Simulation summary

aqueous-phase Si–F bond cleavage by H2O in a SiH(SiH3)2–F cluster representing silicon after halogen etching, in neat water with 3 additional explicit waters, associative route; DLPNO-CCSD(T)/CBS//B3LYP-D4 plus ωB97M-V/SMD solvation (remark: this method missed its lab check; the change with temperature is unreliable); log10 of the Eyring rate constant per bond (s⁻¹) in pure water at 80 °C -1.4; log10 of the Eyring rate constant per bond (s⁻¹) in pure water at 160 °C -0.4
the aqueous cleavage of the Si-O bond of Si(C3H7)(OH)2-OSiH3 (a cluster model of a low-k film or a silane's monolayer) by F⁻, 3 further explicit waters, etchant at 1 mol/L, associative path; ωB97M-V/C-PCM//B3LYP-D4 (remark: this method missed its lab check; the change with temperature is unreliable); decadic logarithm of the Eyring–Polanyi rate per bond in s⁻¹ at 80 °C with etchant at 1 mol dm⁻³ 1.7